Calculated properties

1. pseudomorphic Zn/Mo(110): rev-vdW-DF2 (remark: the same calculation in r2SCAN+rVV10 missed its lab check on wetting) formation energy per atom of monolayer 1 relative to the unstrained bulk metal (negative = wetting) -0.72 eV, incremental formation energy per atom of layer 2 vs. unstrained bulk metal -0.03 eV, incremental formation energy per atom of layer 3 vs. unstrained bulk metal 0.03 eV, difference in surface energy between the 1 ML-covered and clean substrate, film atoms referenced to the bulk metal -1.66 J/m², energy released per atom on forming the first monolayer from free gas-phase atoms (positive if exothermic) 1.83 eV, energy of the substrate-capped first monolayer relative to the uncapped overlayer, per film atom 1.30 eV
2. pseudomorphic Re on Ag(100): r2SCAN+rVV10 (remark: this method missed its lab check on wetting) formation energy per atom of monolayer 1 relative to the unstrained bulk metal (negative = wetting) 3.04 eV, incremental formation energy per atom of layer 2 vs. unstrained bulk metal -0.89 eV, incremental formation energy per atom of layer 3 vs. unstrained bulk metal 0.78 eV, difference in surface energy between the 1 ML-covered and clean substrate, film atoms referenced to the bulk metal 5.86 J/m², energy released per atom on forming the first monolayer from free gas-phase atoms (positive if exothermic) 4.92 eV, energy of the substrate-capped first monolayer relative to the uncapped overlayer, per film atom -0.82 eV
3. pseudomorphic Re on Ir(100): RPBE (remark: the same calculation in r2SCAN+rVV10 missed its lab check on wetting) formation energy per atom of monolayer 1 relative to the unstrained bulk metal (negative = wetting) 0.40 eV, incremental formation energy per atom of layer 2 vs. unstrained bulk metal -0.03 eV, incremental formation energy per atom of layer 3 vs. unstrained bulk metal -0.03 eV, difference in surface energy between the 1 ML-covered and clean substrate, film atoms referenced to the bulk metal 0.84 J/m², energy released per atom on forming the first monolayer from free gas-phase atoms (positive if exothermic) 6.65 eV, energy of the substrate-capped first monolayer relative to the uncapped overlayer, per film atom -1.02 eV
4. pseudomorphic Re/TiC(100) with a clean substrate surface: RPBE (remark: the same calculation in r2SCAN+rVV10 missed its lab check on wetting) formation energy per atom of monolayer 1 relative to the unstrained bulk metal (negative = wetting) 1.75 eV, incremental formation energy per atom of layer 2 vs. unstrained bulk metal -0.91 eV, incremental formation energy per atom of layer 3 vs. unstrained bulk metal 0.71 eV, difference in surface energy between the 1 ML-covered and clean substrate, film atoms referenced to the bulk metal 3.00 J/m², energy released per atom on forming the first monolayer from free gas-phase atoms (positive if exothermic) 5.29 eV
5. pseudomorphic Ti/TiN(100) with a clean substrate surface: RPBE (remark: the same calculation in r2SCAN+rVV10 missed its lab check on wetting) formation energy per atom of monolayer 1 relative to the unstrained bulk metal (negative = wetting) 0.29 eV, incremental formation energy per atom of layer 2 vs. unstrained bulk metal -0.22 eV, incremental formation energy per atom of layer 3 vs. unstrained bulk metal 0.11 eV, difference in surface energy between the 1 ML-covered and clean substrate, film atoms referenced to the bulk metal 0.53 J/m², energy released per atom on forming the first monolayer from free gas-phase atoms (positive if exothermic) 4.52 eV
6. pseudomorphic Pd/Cu(100): r2SCAN+rVV10 (remark: this method missed its lab check on wetting; this method wrongly makes the bulk metal magnetic) formation energy per atom of monolayer 1 relative to the unstrained bulk metal (negative = wetting) -0.04 eV, incremental formation energy per atom of layer 2 vs. unstrained bulk metal 0.21 eV, incremental formation energy per atom of layer 3 vs. unstrained bulk metal 0.18 eV, difference in surface energy between the 1 ML-covered and clean substrate, film atoms referenced to the bulk metal -0.11 J/m²
7. pseudomorphic Mg/V(100): RPBE (remark: the same calculation in r2SCAN+rVV10 missed its lab check on wetting; the slab's magnetism may be an artefact) formation energy per atom of monolayer 1 relative to the unstrained bulk metal (negative = wetting) -0.44 eV, incremental formation energy per atom of layer 2 vs. unstrained bulk metal 0.09 eV, incremental formation energy per atom of layer 3 vs. unstrained bulk metal 0.05 eV, difference in surface energy between the 1 ML-covered and clean substrate, film atoms referenced to the bulk metal -0.77 J/m², energy released per atom on forming the first monolayer from free gas-phase atoms (positive if exothermic) 1.77 eV, energy of the substrate-capped first monolayer relative to the uncapped overlayer, per film atom 1.63 eV
8. pseudomorphic Ag/Rh(111): r2SCAN+rVV10 (remark: this method missed its lab check on wetting; the slab's magnetism may be an artefact) formation energy per atom of monolayer 1 relative to the unstrained bulk metal (negative = wetting) -0.20 eV, incremental formation energy per atom of layer 2 vs. unstrained bulk metal 0.09 eV, incremental formation energy per atom of layer 3 vs. unstrained bulk metal 0.14 eV, difference in surface energy between the 1 ML-covered and clean substrate, film atoms referenced to the bulk metal -0.51 J/m², energy released per atom on forming the first monolayer from free gas-phase atoms (positive if exothermic) 3.37 eV, energy of the substrate-capped first monolayer relative to the uncapped overlayer, per film atom 0.71 eV
9. pseudomorphic Cu/Mo(100): RPBE (remark: the same calculation in r2SCAN+rVV10 missed its lab check on wetting) formation energy per atom of monolayer 1 relative to the unstrained bulk metal (negative = wetting) -0.34 eV, incremental formation energy per atom of layer 2 vs. unstrained bulk metal -0.15 eV, incremental formation energy per atom of layer 3 vs. unstrained bulk metal 0.15 eV, difference in surface energy between the 1 ML-covered and clean substrate, film atoms referenced to the bulk metal -0.55 J/m², energy released per atom on forming the first monolayer from free gas-phase atoms (positive if exothermic) 3.38 eV, energy of the substrate-capped first monolayer relative to the uncapped overlayer, per film atom 1.33 eV
10. pseudomorphic Pt/TaC(100) with a clean substrate surface: DFT-PBEsol (remark: the same calculation in r2SCAN+rVV10 missed its lab check on wetting) formation energy per atom of monolayer 1 relative to the unstrained bulk metal (negative = wetting) 0.51 eV, incremental formation energy per atom of layer 2 vs. unstrained bulk metal 0.13 eV, incremental formation energy per atom of layer 3 vs. unstrained bulk metal 0.15 eV, difference in surface energy between the 1 ML-covered and clean substrate, film atoms referenced to the bulk metal 0.82 J/m²
11. pseudomorphic Ta/Mo(110): DFT-PBEsol (remark: the same calculation in r2SCAN+rVV10 missed its lab check on wetting) formation energy per atom of monolayer 1 relative to the unstrained bulk metal (negative = wetting) -0.26 eV, incremental formation energy per atom of layer 2 vs. unstrained bulk metal -0.04 eV, incremental formation energy per atom of layer 3 vs. unstrained bulk metal 0.07 eV, difference in surface energy between the 1 ML-covered and clean substrate, film atoms referenced to the bulk metal -0.61 J/m², energy released per atom on forming the first monolayer from free gas-phase atoms (positive if exothermic) 9.20 eV, energy of the substrate-capped first monolayer relative to the uncapped overlayer, per film atom 0.00 eV
12. pseudomorphic Rh on Pt(100): DFT-PBEsol (remark: the same calculation in r2SCAN+rVV10 missed its lab check on wetting) formation energy per atom of monolayer 1 relative to the unstrained bulk metal (negative = wetting) 0.32 eV, incremental formation energy per atom of layer 2 vs. unstrained bulk metal -0.03 eV, incremental formation energy per atom of layer 3 vs. unstrained bulk metal 0.04 eV, difference in surface energy between the 1 ML-covered and clean substrate, film atoms referenced to the bulk metal 0.67 J/m², energy released per atom on forming the first monolayer from free gas-phase atoms (positive if exothermic) 6.35 eV, energy of the substrate-capped first monolayer relative to the uncapped overlayer, per film atom -0.42 eV
13. pseudomorphic Mo/Au(111): DFT-PBEsol (remark: the same calculation in r2SCAN+rVV10 missed its lab check on wetting) formation energy per atom of monolayer 1 relative to the unstrained bulk metal (negative = wetting) 1.54 eV, incremental formation energy per atom of layer 2 vs. unstrained bulk metal -0.16 eV, incremental formation energy per atom of layer 3 vs. unstrained bulk metal 0.42 eV, difference in surface energy between the 1 ML-covered and clean substrate, film atoms referenced to the bulk metal 3.42 J/m², energy released per atom on forming the first monolayer from free gas-phase atoms (positive if exothermic) 5.58 eV, energy of the substrate-capped first monolayer relative to the uncapped overlayer, per film atom -0.82 eV
14. pseudomorphic Ni on Ag(111): DFT-PBEsol (remark: the same calculation in r2SCAN+rVV10 missed its lab check on wetting) formation energy per atom of monolayer 1 relative to the unstrained bulk metal (negative = wetting) 1.17 eV, incremental formation energy per atom of layer 2 vs. unstrained bulk metal 0.34 eV, incremental formation energy per atom of layer 3 vs. unstrained bulk metal 0.48 eV, difference in surface energy between the 1 ML-covered and clean substrate, film atoms referenced to the bulk metal 2.63 J/m², energy released per atom on forming the first monolayer from free gas-phase atoms (positive if exothermic) 4.29 eV, energy of the substrate-capped first monolayer relative to the uncapped overlayer, per film atom -0.48 eV
15. pseudomorphic Co/Ir(111): DFT-PBEsol (remark: the same calculation in r2SCAN+rVV10 missed its lab check on wetting) formation energy per atom of monolayer 1 relative to the unstrained bulk metal (negative = wetting) 0.22 eV, incremental formation energy per atom of layer 2 vs. unstrained bulk metal 0.06 eV, incremental formation energy per atom of layer 3 vs. unstrained bulk metal 0.31 eV, difference in surface energy between the 1 ML-covered and clean substrate, film atoms referenced to the bulk metal 0.56 J/m², energy released per atom on forming the first monolayer from free gas-phase atoms (positive if exothermic) 5.60 eV, energy of the substrate-capped first monolayer relative to the uncapped overlayer, per film atom -0.23 eV
16. pseudomorphic Ti/Pd(111): RPBE (remark: the same calculation in r2SCAN+rVV10 missed its lab check on wetting; the slab's magnetism may be an artefact) formation energy per atom of monolayer 1 relative to the unstrained bulk metal (negative = wetting) -0.18 eV, incremental formation energy per atom of layer 2 vs. unstrained bulk metal -0.09 eV, incremental formation energy per atom of layer 3 vs. unstrained bulk metal 0.14 eV, difference in surface energy between the 1 ML-covered and clean substrate, film atoms referenced to the bulk metal -0.42 J/m², energy released per atom on forming the first monolayer from free gas-phase atoms (positive if exothermic) 4.99 eV
17. pseudomorphic nickel on a bare TiN (111) surface terminated by titanium: rev-vdW-DF2 (remark: the same calculation in r2SCAN+rVV10 missed its lab check on wetting; the slab's magnetism may be an artefact) formation energy per atom of monolayer 1 relative to the unstrained bulk metal (negative = wetting) -0.27 eV, incremental formation energy per atom of layer 2 vs. unstrained bulk metal 0.81 eV, incremental formation energy per atom of layer 3 vs. unstrained bulk metal 0.40 eV, difference in surface energy between the 1 ML-covered and clean substrate, film atoms referenced to the bulk metal -0.57 J/m²
18. pseudomorphic Pd/Rh(110): rev-vdW-DF2 (remark: the same calculation in r2SCAN+rVV10 missed its lab check on wetting) formation energy per atom of monolayer 1 relative to the unstrained bulk metal (negative = wetting) -0.37 eV, incremental formation energy per atom of layer 2 vs. unstrained bulk metal -0.08 eV, incremental formation energy per atom of layer 3 vs. unstrained bulk metal 0.05 eV, difference in surface energy between the 1 ML-covered and clean substrate, film atoms referenced to the bulk metal -0.58 J/m², energy released per atom on forming the first monolayer from free gas-phase atoms (positive if exothermic) 4.40 eV, energy of the substrate-capped first monolayer relative to the uncapped overlayer, per film atom 0.60 eV
19. pseudomorphic Zn on TiN(111) with a full monolayer of O on the next N sites: RPBE (remark: the same calculation in r2SCAN+rVV10 missed its lab check on wetting; an idealized termination) formation energy per atom of monolayer 1 relative to the unstrained bulk metal (negative = wetting) 0.29 eV, incremental formation energy per atom of layer 2 vs. unstrained bulk metal 0.13 eV, incremental formation energy per atom of layer 3 vs. unstrained bulk metal 0.08 eV, difference in surface energy between the 1 ML-covered and clean substrate, film atoms referenced to the bulk metal 0.60 J/m², energy released per atom on forming the first monolayer from free gas-phase atoms (positive if exothermic) 0.45 eV
20. pseudomorphic Co on Mo(110): r2SCAN+rVV10 (remark: this method missed its lab check on wetting; the reference is hcp Co, though this method puts fcc lower) formation energy per atom of monolayer 1 relative to the unstrained bulk metal (negative = wetting) 0.00 eV, incremental formation energy per atom of layer 2 vs. unstrained bulk metal 0.20 eV, incremental formation energy per atom of layer 3 vs. unstrained bulk metal 0.25 eV, difference in surface energy between the 1 ML-covered and clean substrate, film atoms referenced to the bulk metal 0.01 J/m²
21. pseudomorphic Ti/Al(111): rev-vdW-DF2 (remark: the same calculation in r2SCAN+rVV10 missed its lab check on wetting) formation energy per atom of monolayer 1 relative to the unstrained bulk metal (negative = wetting) 0.40 eV, incremental formation energy per atom of layer 2 vs. unstrained bulk metal -0.10 eV, incremental formation energy per atom of layer 3 vs. unstrained bulk metal 0.04 eV, difference in surface energy between the 1 ML-covered and clean substrate, film atoms referenced to the bulk metal 0.91 J/m², energy released per atom on forming the first monolayer from free gas-phase atoms (positive if exothermic) 4.98 eV, energy of the substrate-capped first monolayer relative to the uncapped overlayer, per film atom -0.87 eV
22. pseudomorphic Pt on bare MgO(100): rev-vdW-DF2 (remark: the same calculation in r2SCAN+rVV10 missed its lab check on wetting) formation energy per atom of monolayer 1 relative to the unstrained bulk metal (negative = wetting) 2.08 eV, incremental formation energy per atom of layer 2 vs. unstrained bulk metal -0.03 eV, incremental formation energy per atom of layer 3 vs. unstrained bulk metal 0.04 eV, difference in surface energy between the 1 ML-covered and clean substrate, film atoms referenced to the bulk metal 3.78 J/m²
23. pseudomorphic Cu/Al(110): r2SCAN+rVV10 (remark: this method missed its lab check on wetting) formation energy per atom of monolayer 1 relative to the unstrained bulk metal (negative = wetting) -0.05 eV, difference in surface energy between the 1 ML-covered and clean substrate, film atoms referenced to the bulk metal -0.07 J/m², energy released per atom on forming the first monolayer from free gas-phase atoms (positive if exothermic) 4.19 eV, energy of the substrate-capped first monolayer relative to the uncapped overlayer, per film atom 0.05 eV
24. pseudomorphic Fe/V(110): rev-vdW-DF2 (remark: the same calculation in r2SCAN+rVV10 missed its lab check on wetting) formation energy per atom of monolayer 1 relative to the unstrained bulk metal (negative = wetting) -0.13 eV, incremental formation energy per atom of layer 2 vs. unstrained bulk metal 0.04 eV, incremental formation energy per atom of layer 3 vs. unstrained bulk metal 0.09 eV, difference in surface energy between the 1 ML-covered and clean substrate, film atoms referenced to the bulk metal -0.34 J/m², energy released per atom on forming the first monolayer from free gas-phase atoms (positive if exothermic) 5.16 eV, energy of the substrate-capped first monolayer relative to the uncapped overlayer, per film atom 0.04 eV
25. pseudomorphic Ta/Au(111): rev-vdW-DF2 (remark: the same calculation in r2SCAN+rVV10 missed its lab check on wetting) formation energy per atom of monolayer 1 relative to the unstrained bulk metal (negative = wetting) 0.91 eV, incremental formation energy per atom of layer 2 vs. unstrained bulk metal -0.17 eV, incremental formation energy per atom of layer 3 vs. unstrained bulk metal 0.11 eV, difference in surface energy between the 1 ML-covered and clean substrate, film atoms referenced to the bulk metal 1.96 J/m², energy released per atom on forming the first monolayer from free gas-phase atoms (positive if exothermic) 7.35 eV, energy of the substrate-capped first monolayer relative to the uncapped overlayer, per film atom -0.94 eV
26. pseudomorphic Mg/Zr(0001): rev-vdW-DF2 (remark: the same calculation in r2SCAN+rVV10 missed its lab check on wetting) formation energy per atom of monolayer 1 relative to the unstrained bulk metal (negative = wetting) -0.43 eV, incremental formation energy per atom of layer 2 vs. unstrained bulk metal -0.09 eV, incremental formation energy per atom of layer 3 vs. unstrained bulk metal -0.05 eV, difference in surface energy between the 1 ML-covered and clean substrate, film atoms referenced to the bulk metal -0.78 J/m², energy released per atom on forming the first monolayer from free gas-phase atoms (positive if exothermic) 1.80 eV, energy of the substrate-capped first monolayer relative to the uncapped overlayer, per film atom 0.77 eV
27. pseudomorphic Zn/Rh(111): r2SCAN+rVV10 (remark: this method missed its lab check on wetting; the slab's magnetism may be an artefact) formation energy per atom of monolayer 1 relative to the unstrained bulk metal (negative = wetting) -0.89 eV, incremental formation energy per atom of layer 2 vs. unstrained bulk metal -0.11 eV, incremental formation energy per atom of layer 3 vs. unstrained bulk metal -0.04 eV, difference in surface energy between the 1 ML-covered and clean substrate, film atoms referenced to the bulk metal -2.29 J/m², energy released per atom on forming the first monolayer from free gas-phase atoms (positive if exothermic) 2.57 eV, energy of the substrate-capped first monolayer relative to the uncapped overlayer, per film atom 0.22 eV
28. pseudomorphic Ag/Pd(110): RPBE (remark: the same calculation in r2SCAN+rVV10 missed its lab check on wetting; the program warned about an electronic state; the slab's magnetism may be an artefact) formation energy per atom of monolayer 1 relative to the unstrained bulk metal (negative = wetting) -0.45 eV, incremental formation energy per atom of layer 2 vs. unstrained bulk metal -0.02 eV, incremental formation energy per atom of layer 3 vs. unstrained bulk metal 0.01 eV, difference in surface energy between the 1 ML-covered and clean substrate, film atoms referenced to the bulk metal -0.65 J/m², energy released per atom on forming the first monolayer from free gas-phase atoms (positive if exothermic) 2.47 eV, energy of the substrate-capped first monolayer relative to the uncapped overlayer, per film atom 0.36 eV
29. pseudomorphic Au on bare TiN(111), ending in Ti: RPBE (remark: the same calculation in r2SCAN+rVV10 missed its lab check on wetting; the slab's magnetism may be an artefact) formation energy per atom of monolayer 1 relative to the unstrained bulk metal (negative = wetting) -1.02 eV, incremental formation energy per atom of layer 2 vs. unstrained bulk metal -0.12 eV, incremental formation energy per atom of layer 3 vs. unstrained bulk metal 0.06 eV, difference in surface energy between the 1 ML-covered and clean substrate, film atoms referenced to the bulk metal -2.12 J/m², energy released per atom on forming the first monolayer from free gas-phase atoms (positive if exothermic) 3.48 eV
30. pseudomorphic Ru on bare ZrN(100): DFT-PBEsol (remark: the same calculation in r2SCAN+rVV10 missed its lab check on wetting) formation energy per atom of monolayer 1 relative to the unstrained bulk metal (negative = wetting) 1.80 eV, difference in surface energy between the 1 ML-covered and clean substrate, film atoms referenced to the bulk metal 2.76 J/m², energy released per atom on forming the first monolayer from free gas-phase atoms (positive if exothermic) 5.96 eV
31. pseudomorphic Rh/W(100): r2SCAN+rVV10 (remark: this method missed its lab check on wetting; the slab's magnetism may be an artefact) formation energy per atom of monolayer 1 relative to the unstrained bulk metal (negative = wetting) -1.33 eV, incremental formation energy per atom of layer 2 vs. unstrained bulk metal 0.35 eV, incremental formation energy per atom of layer 3 vs. unstrained bulk metal 0.26 eV, difference in surface energy between the 1 ML-covered and clean substrate, film atoms referenced to the bulk metal -2.13 J/m², energy released per atom on forming the first monolayer from free gas-phase atoms (positive if exothermic) 7.12 eV, energy of the substrate-capped first monolayer relative to the uncapped overlayer, per film atom 1.88 eV
32. pseudomorphic Ag on bare TiC(100): DFT-PBEsol (remark: the same calculation in r2SCAN+rVV10 missed its lab check on wetting) formation energy per atom of monolayer 1 relative to the unstrained bulk metal (negative = wetting) 0.50 eV, incremental formation energy per atom of layer 2 vs. unstrained bulk metal -0.42 eV, incremental formation energy per atom of layer 3 vs. unstrained bulk metal 0.11 eV, difference in surface energy between the 1 ML-covered and clean substrate, film atoms referenced to the bulk metal 0.87 J/m², energy released per atom on forming the first monolayer from free gas-phase atoms (positive if exothermic) 2.58 eV